Calculated properties

| crystal | space group | functional | volume [A^3/atom] |
|---|---|---|---|
| scandium platinum germanide Sc2Pt9Ge | P4/mmm | r²SCAN | 15.6 |